DFT results

rev-vdW-DF2 gives the Ru adatom on I-precovered Ru(0001) (5.9 I/nm²) (slab cell with a surface area of 1.02 nm²) a shortest bond from adsorbate Ru to surface Ru of 2.33 Å. HSE06 ΔSCF on r2SCAN geometries predicts that an In atom (with a share of the trapped electrons; neighbours O at 2.05, 2.16 and 2.30 Å; nearest metal In at 2.76 Å; 2.13 Å from the defect) at an O vacancy (charge 0; the missing O was bonded to 2 In and 2 Zn; nearest metals In at 2.1 Å, In at 2.1 Å, Zn at 2.5 Å, Zn at 2.6 Å and Ga at 3.7 Å) in low-density a-InGaZnO<sub>4</sub> model with ρ = 5.24 g·cm⁻³ (remark: not checked against measurements; a learned potential made the glass; includes a lasting rearrangement of the glass) has a core-level In 3d binding-energy shift (relative to its element's mean in the defect-free film) of 0.50 eV. rev-vdW-DF2//r2SCAN+rVV10 gives the etch step (*O)3SiCl + H2O(g) → (*O)3Si(OH) + HCl(g) (H2O replacing Cl) on α-cristobalite SiO<sub>2</sub>(101) at a single-silanol coverage of 4.9 groups/nm² (A<sub>cell</sub> = 1.63 nm²) (remark: r2SCAN+rVV10 missed its lab check on barriers; a higher saddle may lie on the way) an activation barrier (from the adsorbed state) of 1.02 eV, a transition-state energy (relative to the separated reactants) of 0.32 eV and a reverse barrier (from the adsorbed products) of 0.91 eV. RPBE on rescaled rev-vdW-DF2 geometries gives the Cu_Co defect 3.0 Å beneath the Co/Si-terminated (100) surface of CoSi (remark: the same calculation in rev-vdW-DF2 missed its lab check on pure metals) a segregation energy (from the like site 4.3 Å deep, negative if this site is favored) of -0.13 eV.